PI3·H2O [Cm, no. 8] | optB86b-vdW | average volume per atom: 26 Å3/atom
β-ZnC2O4 | HSE | net magnetic moment μ: 0.0 μB/atom
BiFeSiO5 [C2/c] | r²SCAN | ΔE_f: -2.0 eV atom⁻¹
CsSb2Se4 [P-1, no. 2] | HSE | calculated energy band gap: 1.7 eV
Cs2GeI2Br2 [I4/mmm, no. 139] | HSE | calculated energy band gap: 1.8 eV
K2WF7 (potassium tungsten fluoride) [P1, no. 1] | r2SCAN+U (remark: the magnetic order is undecided) | net magnetic moment μ: 0.1 μB/atom
MgZnSeS [P3m1, no. 156] | r²SCAN | net magnetic moment μ: 0.0 μB/atom
NaBiV2O6 [I4mm] | r²SCAN | ΔE_f: -2.2 eV atom⁻¹